SnMg3 [Cmmm, No. 65] / DFT-PBEsol / bulk modulus 46 GPa
ordered Al0.25In0.75Se [P1, No. 1], 2D slab, 1-layer-thick film / PBE0@PBE / computed smallest direct gap 3.430 eV